Computed values

## Ca2PtNiN (P4/mmm), neutral Ni vacancy, 30-atom cell, from the pure elements
PET-OMat-S (machine-learned potential) results
formation energy: 1.98 eV